Computed values

GGA-PBEsol predicts that a neutral O vacancy (site 1 of 4) in iron(III) phosphate (P-1, #2) (relative to the pure elements, supercell of 36 atoms) has a formation energy of 4.07 eV.